First-principles data

We ran r2SCAN on Cr$_3$GaHfSe$_8$ [R3m] (up-up-down spin configuration) and found that its magnetic moment is 0.23 Bohr magnetons per atom. We ran r2SCAN on coffinite (O$_4$SiU) and found that its magnetic moment is 0.33 Bohr magnetons per atom. We ran SCAN+rVV10 on Cu$_3$MoTi$_4$ [P4/mmm] (-2.4% uniaxial deformation along [100]) and found that its magnetic moment is 0.28 Bohr magnetons per atom. We ran HSE06+D3(BJ) on F$_2$O$_6$P$_2$V [P$\bar{3}$] and found that its magnetic moment is 0.09 Bohr magnetons per atom. When NiO$_6$SnY$_2$ [P4/mmm] is calculated with HSE03, the magnetic moment is 0.20 Bohr magnetons per atom. We ran PBEsol on AsMnOSc [P4/nmm] (spiral magnetic structure, 90° turn angle) (remark: doubtful) and found that its magnetic moment is 0.00 Bohr magnetons per atom. We ran r²SCANh on Zr2TiVS8 [P-3m1] (at 2 GPa) and found that its magnetic moment is 0.08 Bohr magnetons per atom. When Co$_8$GeSiY$_2$ [Immm] is calculated with MVS, the magnetic moment is 1.11 Bohr magnetons per atom. When CrAuSe4 [P2/m] (spins parallel) is calculated with HSE06, the magnetic moment is 0.50 Bohr magnetons per atom. We ran LAK on Mg$_2$O$_3$V [Immm] and found that its magnetic moment is 0.00 Bohr magnetons per atom. When Fe$_2$Pd$_3$PtRe$_4$ [P4mm] (at the lattice parameters of Re$_4$Fe$_2$PtNi$_3$) is calculated with HSE06, the magnetic moment is 0.45 Bohr magnetons per atom. We ran HSE06 on FeNiTa$_3$ [Cmme] and found that its magnetic moment is 0.39 Bohr magnetons per atom. We ran r2SCAN on Ti2Co3Ag2 [R3m] (remark: doubtful: two programs disagree under PBEsol) and found that its magnetic moment is 0.71 Bohr magnetons per atom. We ran HSEsol on Al$_2$Np [Fd$\bar{3}$m] and found that its magnetic moment is 1.45 Bohr magnetons per atom. Measurements on it find a saturation moment per atom of 0.533 μB (cubic, magnetization). We ran BEEF-vdW on double perovskite La$_2$NiO$_6$Pt (FM) and found that its magnetic moment is 0.20 Bohr magnetons per atom. We ran HSE06 on Co$_5$MnTl$_6$ [Cmmm] ((001) biaxial strain, ε = +1%) and found that its magnetic moment is 1.23 Bohr magnetons per atom. We ran r2SCAN on Co$_2$Fe$_3$Ni$_2$ [R3m] and found that its magnetic moment is 1.84 Bohr magnetons per atom. We ran TM on CrGa$_2$O$_8$Te [Cmmm] ((001) biaxial strain, ε = -1.2%) and found that its magnetic moment is 0.17 Bohr magnetons per atom. We ran vdW-DF-cx on V2MoSe4Te2 [P-6m2] and found that its magnetic moment is 0.20 Bohr magnetons per atom. When AlFeO$_3$ [R3c] is calculated with GAM (remark: not the ground state), the magnetic moment is 1.00 Bohr magnetons per atom. In the lab, AlFeO3 (orthorhombic, Pna21) shows a saturation moment per atom of 0.08 μB (powder, approximate, spontaneous magnetization per Fe). We ran OFR2 on AuCu$_4$U [F$\bar{4}$3m] (+2.4% uniaxial deformation along [001]) (remark: not the ground state) and found that its magnetic moment is 0.33 Bohr magnetons per atom. When Pt7Ni [Fm-3m] (-3% uniaxial strain along [111]) is calculated with PBEsol, the magnetic moment is 0.22 Bohr magnetons per atom. When RuGaO3 [R-3] is calculated with PBEsol, the magnetic moment is 0.20 Bohr magnetons per atom. When AlFe$_6$Ir [R$\bar{3}$m] is calculated with r2SCAN, the magnetic moment is 2.13 Bohr magnetons per atom. When Heusler AlCo$_2$Ta (+1% (001) biaxial strain, out-of-plane dimension fixed) is calculated with BLYP (remark: doubtful: the smearing may have much effect on the result), the magnetic moment is 0.50 Bohr magnetons per atom. As measured, unstrained AlCo2Ta (L2_1, Fm-3m) has a saturation moment per atom of 0.375 μB. When CrF$_6$Hg [R$\bar{3}$] is calculated with HSE06, the magnetic moment is 0.25 Bohr magnetons per atom. We ran r2SCAN on BaNi$_3$Si [P4/nmm] (at the lattice parameters of BaAu$_3$Si) and found that its magnetic moment is 0.41 Bohr magnetons per atom. When Mn$_2$Se$_6$Ti [P$\bar{3}$m1] (at the lattice parameters of TiMn$_2$S$_6$) is calculated with mBEEF, the magnetic moment is 0.63 Bohr magnetons per atom. We ran HSE06 on FeSeSN3Cl2 [P-1] and found that its magnetic moment is 0.38 Bohr magnetons per atom. We ran r2SCAN on Fe$_5$Hg [Cmmm] and found that its magnetic moment is 2.24 Bohr magnetons per atom. When CrN$_5$Ti$_3$V [R3m] ((0001) biaxial strain, ε = +2%) is calculated with MGGAC, the magnetic moment is 0.34 Bohr magnetons per atom. When CaVSe3 [Pnma] is calculated with r²SCAN+rVV10, the magnetic moment is 0.20 Bohr magnetons per atom.